Computed values

crystal & symmetry & system & theory & E(ε) − E(0) [meV/atom] & average of the two in-plane principal stresses (tension taken as positive) [GPa] \\
\hline
wurtzite CdS & #186 & +4.5% equibiaxial strain in (0001), other strain components zero & DFT-PBEsol & 38.30 & 5.141 \\
MgHg3SeTe3 & R3m & +1.6% biaxial strain in the (0001) plane & r2SCAN+D3(BJ)-ATM & 3.885 & 1.161 \\